At the r2SCAN + T-matrix and Boltzmann transport level, a substitutional Ge impurity at the C site (GeC) in 3C-silicon carbide (q = +2, 2 unpaired spins, without phonon-carrier scattering) (remark: this method missed its lab check on dopants that give free carriers; the defect's scattering is probably a little low; leaves out scattering by the defect's spin or reorientation; may not be converged in the phonon mesh; rough, as it's largely extrapolated to long waves; rough, as its electronic state depends on the k-points) shows a phonon thermal conductivity at 300 K and a defect density of 1 × 10²¹ cm⁻³ of 73.2 W/(m·K).

According to r2SCAN+rVV10, one Ne atom in hydrogenated amorphous silicon carbide (SiC:H) with 42% H (modelled as Si40C44H60) (remark: not checked against measurements; the glass is a bond-switching model) has a median permeation barrier over 5 cells (highest point on the lowest-barrier path through the glass, relative to the free gas) of 0.86 eV, a median ZPE-corrected permeation barrier over 5 cells, from the free gas to the highest point of the easiest path through the amorphous network of 0.89 eV, a median percolation barrier for diffusion through 5 glass cells, each measured from its deepest site of 0.99 eV and a ZPVE-corrected diffusion energy barrier (top of the easiest percolation path through the glass, lowest-energy site taken as zero, median over 5 cells) of 1.01 eV.